Simulation summary

With r2SCAN with a full core hole, we obtain for an O atom (neighbours Zn at 2.02 Å (which has 3 O), Zn at 2.03 Å (4 O), In at 2.16 Å (6 O), In at 2.17 Å (6 O); 2.52 Å from the defect) at an O vacancy (charge 0; the missing O was bonded to 1 Ga and 2 Zn; nearest metals Ga at 1.5 Å, Zn at 1.5 Å, Zn at 2.2 Å, Ga at 3.2 Å and Ga at 3.6 Å) in glassy InGaZnO₄ (remark: such values missed their lab check; a learned potential made the glass) an oxygen K-edge absorption threshold shift ΔE relative to the same atom in the absence of the defect of 0.08 eV and a ΔE_centroid (O K-edge XAS, relative to the same atom without the defect) of -0.22 eV.
Calculations on an O atom (neighbours Zn at 1.97 Å (which has 4 O), In at 2.13 Å (5 O), In at 2.22 Å (4 O), In at 2.35 Å (6 O); 2.66 Å from the defect) at an O vacancy (charge 0; the missing O was bonded to 3 In and 1 Ga; nearest metals In at 2.0 Å, In at 2.1 Å, In at 2.3 Å, Ga at 2.6 Å and In at 3.5 Å) in amorphous In-Ga-Zn oxide (In:Ga:Zn = 5:1:3) with r2SCAN with half a core hole (remark: such values missed their lab check; a learned potential made the glass; it may ionize in a larger cell) yield an oxygen K-edge absorption threshold shift ΔE relative to the same atom in the absence of the defect of -0.52 eV and a ΔE_centroid (O K-edge XAS, relative to the same atom without the defect) of -0.50 eV.
With LAK with a full core hole on r2SCAN geometries, we obtain for an O atom (neighbours Ga at 1.86 Å (which has 4 O), In at 2.13 Å (5 O), In at 2.21 Å (5 O); 2.43 Å from the defect) at an O vacancy (charge +2; the missing O was bonded to 3 In and 1 Ga; nearest metals In at 2.2 Å, Ga at 2.3 Å, In at 2.3 Å, In at 2.8 Å and Ga at 3.1 Å) in amorphous In-Ga oxide (In:Ga = 3:1) (remark: such values missed their lab check; a learned potential made the glass) an oxygen K-edge absorption threshold shift ΔE relative to the same atom in the absence of the defect of 0.09 eV and a ΔE_centroid (O K-edge XAS, relative to the same atom without the defect) of -0.03 eV.
Calculations on an O atom (neighbours Ga at 1.84 Å (which has 4 O), Zn at 2.01 Å (4 O), In at 2.10 Å (5 O); 2.46 Å from the defect) at an O vacancy (charge +2; the missing O was bonded to 2 In and 1 Zn; nearest metals In at 2.2 Å, Zn at 2.4 Å, In at 2.4 Å, In at 3.1 Å and Zn at 3.2 Å) in amorphous In-Ga-Zn-O (In:Ga:Zn = 2:1:1) with r2SCAN with half a core hole (remark: such values missed their lab check; a learned potential made the glass) yield an oxygen K-edge absorption threshold shift ΔE relative to the same atom in the absence of the defect of -0.64 eV and a ΔE_centroid (O K-edge XAS, relative to the same atom without the defect) of -0.27 eV.
With r2SCAN with a full core hole, we obtain for an O atom (neighbours Ga at 1.86 Å (which has 3 O), Ga at 1.94 Å (5 O), In at 2.07 Å (7 O); 3.32 Å from the defect) at an O vacancy (charge 0; the missing O was bonded to 1 In and 2 Ga; nearest metals Ga at 1.6 Å, In at 1.6 Å, Ga at 2.7 Å, Ga at 3.0 Å and In at 3.2 Å) in amorphous indium-gallium oxide (1:1 In:Ga) (remark: such values missed their lab check; a learned potential made the glass) an oxygen K-edge absorption threshold shift ΔE relative to the same atom in the absence of the defect of -0.39 eV and a ΔE_centroid (O K-edge XAS, relative to the same atom without the defect) of -0.10 eV.
Calculations on an O atom (neighbours In at 2.14 Å (which has 5 O), In at 2.18 Å (5 O), In at 2.22 Å (4 O), In at 2.23 Å (5 O); 2.48 Å from the defect) at an O vacancy (charge 0; the missing O was bonded to 3 In; nearest metals In at 1.5 Å, In at 1.9 Å, In at 2.9 Å, In at 3.5 Å and In at 3.7 Å) in amorphous In-Ga-Zn oxide (In:Ga:Zn = 4:1:1) with LAK with a full core hole on r2SCAN geometries (remark: such values missed their lab check; a learned potential made the glass; the structure isn't a minimum in HSE06) yield an oxygen K-edge absorption threshold shift ΔE relative to the same atom in the absence of the defect of -0.38 eV and a ΔE_centroid (O K-edge XAS, relative to the same atom without the defect) of -0.24 eV.
Calculations on an O atom (neighbours Zn at 1.96 Å (which has 4 O), Zn at 2.02 Å (4 O), In at 2.26 Å (5 O), In at 2.27 Å (6 O); 2.52 Å from the defect) at an O vacancy (charge +2; the missing O was bonded to 2 In and 1 Zn; nearest metals In at 2.1 Å, Zn at 2.2 Å, In at 2.3 Å, Zn at 2.9 Å and In at 2.9 Å) in amorphous In-Zn oxide (In:Zn = 1:1) with r2SCAN with a full core hole (remark: such values missed their lab check; a learned potential made the glass) yield an oxygen K-edge absorption threshold shift ΔE relative to the same atom in the absence of the defect of -0.27 eV and a ΔE_centroid (O K-edge XAS, relative to the same atom without the defect) of -0.16 eV.
Calculations on an O atom (of a hydroxyl; neighbours In at 2.21 Å (which has 6 O), In at 2.32 Å (6 O), In at 2.34 Å (5 O); H at 0.993 Å; 0.99 Å from the defect) at interstitial H (charge +1; as a hydroxyl; nearest metals In at 2.5 Å, Ga at 2.7 Å, In at 2.7 Å, In at 2.9 Å and Ga at 2.9 Å) in amorphous In-Ga-Zn-O (In:Ga:Zn = 2:1:2) with LAK with a full core hole on r2SCAN geometries (remark: such values missed their lab check; a learned potential made the glass) yield an oxygen K-edge absorption threshold shift ΔE relative to the same atom in the absence of the defect of 1.63 eV and a ΔE_centroid (O K-edge XAS, relative to the same atom without the defect) of 1.08 eV.